Simulation summary

GaAl6P7 (space group No. 8), -3% biaxial strain parallel to (010) by r2SCAN => hole conductivity effective mass (directional harmonic mean) 0.368 m₀, energy difference ΔE with respect to the unstrained lattice 22.42 meV atom⁻¹, avg. in-plane stress (+ = tension) -5.912 GPa
B1 KBr, 2 GPa by r2SCAN => hole conductivity effective mass (directional harmonic mean) 1.227 m₀, melting temperature 1198 K [lab value: KBr (cubic, Fm-3m) at ambient pressure: melting point 730 °C (single crystal)]
CSiO4 (space group No. 20) by r2SCAN => hole conductivity effective mass (directional harmonic mean) 1.947 m₀, isotropic shear modulus μ (Hill approximation) 70.46 GPa, polycrystalline Young's modulus (Hill) 153.2 GPa, largest normal-mode wavenumber at the simulation cell's Brillouin-zone center 1223 cm^-1
fluoroperovskite CsCaF3, +3% biaxial strain parallel to (001) by PBEsol (remark: doubtful) => hole conductivity effective mass (directional harmonic mean) 3.740 m₀
CdSnO3 (space group No. 155), +3% biaxial strain parallel to (11-20) by r2SCAN (remark: doubtful) => hole conductivity effective mass (directional harmonic mean) 1.473 m₀
GaAl7As4Sb4 (space group No. 8), +1.5% biaxial strain parallel to (100) by optB88-vdW => hole conductivity effective mass (directional harmonic mean) 0.182 m₀
Cd2Be2S3Se (space group No. 25) by LDA (remark: doubtful) => hole conductivity effective mass (directional harmonic mean) 0.423 m₀
Y5AlN6 (space group No. 157) by PBEsol => hole conductivity effective mass (directional harmonic mean) 0.506 m₀
HfSiO4 (space group No. 65) by SCAN => hole conductivity effective mass (directional harmonic mean) 1.686 m₀
KLaTi2O6 (space group No. 225) by LDA (remark: doubtful) => hole conductivity effective mass (directional harmonic mean) 1.190 m₀
MgGeN2 (space group No. 160) by PBE (remark: doubtful: the gap is so narrow that the bands may be inverted) => hole conductivity effective mass (directional harmonic mean) 0.363 m₀
ScAl5N6 (space group No. 146) by PBEsol (remark: doubtful) => hole conductivity effective mass (directional harmonic mean) 0.755 m₀
Li2ZrF6 (space group No. 162) by PBE (remark: doubtful) => hole conductivity effective mass (directional harmonic mean) 2.301 m₀
InGaS2 (space group No. 23) by r2SCAN => hole conductivity effective mass (directional harmonic mean) 0.534 m₀
CdZnSi2O6 (space group No. 146), uniaxial strain ∥ [1-100]: +3% by PBEsol (remark: doubtful) => hole conductivity effective mass (directional harmonic mean) 2.098 m₀
Ga2AlBP4 (space group No. 8) by LAK => hole conductivity effective mass (directional harmonic mean) 0.291 m₀